compound; symmetry; system; method; remark; CBM effective mass [m_e]; experiment
Sn₂SeTe; -; 2D sheet, +3% equibiaxial in-plane strain; GLLB-SC; -; 0.14; -
SiGe; Cm, no. 8; -; GFN1-xTB (tight binding); -; 0.33; -
Li₃AgAuBr₅; Imm2, no. 44; -; PBE+D3(BJ); -; 0.40; -
In₃GaTeSe₃; Pm, no. 6; -; r2SCAN+D3(BJ); -; 0.12; -
Al₂B₃N₅; C2, no. 5; -; PBEsol; -; 0.40; -
BaSrOS; P4/mmm, no. 123; -; LDA; doubtful; 0.40; -
cubic BaTiO3; Pm-3m; -1% uniaxial strain along [111]; r²SCAN; -; 0.62; BaTiO3 (P4mm): electron mass 6.5 m_e (n-type)
In3AlO6; R3; +1% biaxial strain in the (10-10) plane; LDA; -; 0.22; -
Bi₂OSCl₂; P4̄m2, no. 115; -; r2SCAN+D4; -; 0.29; -
Sr2HfTiO6; Pmm2; +2% uniaxial strain along [010], other dimensions held; PBE; -; 1.83; -
Ge₄SSe₂Te; Pm, no. 6; +2% equibiaxial strain in (001); PBEsol; -; 0.22; -
GaB₅N₆; P6̄2m, no. 189; -; LDA; -; 0.96; -
SnScSbTe₄; -; 2D sheet; r²SCAN; -; 0.16; -
Pb₄IBr₇; Cm, no. 8; -; PBEsol; doubtful; 0.40; -
GaAl₃As₃Sb; Cm, no. 8; -; LDA; -; 0.28; -
CdHgZnTe₃; Imm2, no. 44; -; PW91; -; 0.04; -
magnesium metagermanate; C2/m, no. 12; -; GLLB-SC; -; 0.42; -
HgMnS2; Cm; -; PBEsol; -; 0.15; -
InAl₃O₆; R3, no. 146; -; r²SCAN; -; 0.39; -
GeSi₇C₈; P3m1, no. 156; -2.25% [0001] uniaxial strain; PBEsol; -; 0.34; -
InGaAl₂S₆; Cm, no. 8; -; PBE; doubtful; 0.46; -
BiAs3Se3Te3; -; sheet, on the lattice of BiSb3Se3Te3; rSCAN; -; 0.13; -
KBiZr₂O₆; P4/mmm, no. 123; -; mBJ; -; 0.61; -
SiO2; I41/amd; -; LDA; -; 0.45; SiO2 (amorphous): electron mass 0.5 m_e (film, tunnelling effective mass, thermally grown thin oxide, Fowler-Nordheim tunnelling)
LaScTa₂O₈; Cm, no. 8; -; PBE; doubtful; 1.64; -
Ga₂AlN₃; Cmc2₁, no. 36; (001) plane strained biaxially by -2.4%, remaining dimensions unchanged; LDA; -; 0.25; -
W2Se3Te; P3m1; -; optB88-vdW; -; 0.49; -
PZT 50/50; R3m, no. 160; -; vdW-DF-C09; -; 1.23; -
InGaN₂; Cm, no. 8; +1.6% [100] uniaxial strain; GLLB-SC; -; 0.09; -
Mo₂S₃Se; P3m1, no. 156; -1.5% equibiaxial strain in (0001); LAK; -; 0.53; -
Ba₃HfF₁₀; Pmmm, no. 47; -; BLYP; doubtful; 8.24; -
scandium aluminate; C2/m, no. 12; -; PBEsol; -; 1.31; -